Within PBE+D3(BJ), a nanosheet of β-ZrNBr (3-layer stack) is found to have an ionization potential of 6.12 eV.

Within GGA-PBEsol, AgAu(010) surface in Pmmn, no. 59 (t<sub>film</sub> = 10.1 Å) is found to have a density of states within about 0.2 eV of the Fermi level of 0.275 states/eV per atom.

Within MS2, a nanosheet of PtSnS<sub>4</sub> in C2/m, no. 12 (1L) is found to have an ionization potential of 6.36 eV.

Pb<sub>Zr</sub> in Zr<sub>2</sub>HfN<sub>3</sub> in P-3m1, no. 164 (sublattice concentration 1/8) was studied in GGA-PBEsol, where its substitution energy equals 6.96 eV.

fluorite-type CoSi<sub>2</sub> in Fm-3m, no. 225 was studied in GGA-PBE (remark: doubtful: it includes the strain energy of another functional's geometry), where its formation energy equals -0.38 eV per atom. Experimentally, CoSi2 (Fm-3m) has a formation enthalpy of -24.6 kcal/mol (298 K).

C49 HfSi<sub>2</sub>(001) surface (t<sub>film</sub> = 9.1 Å) was studied in GGA-PBE, where its density of states within about 0.2 eV of the Fermi level equals 0.292 states/eV per atom.

Sn<sub>3</sub>MoS<sub>8</sub> in R-3m, no. 166 was studied in r²SCAN, where its density of states within about 0.4 eV of the Fermi level equals 0.450 states/eV per atom.

Ti<sub>Hf</sub><sup>0</sup> in TiHf<sub>2</sub>Se<sub>6</sub> in P-3m1, no. 164 (supercell size: 36 atoms) was studied in DFT-LDA (remark: doubtful), where its density of states within about 0.4 eV of the Fermi level equals 0.239 states/eV per atom.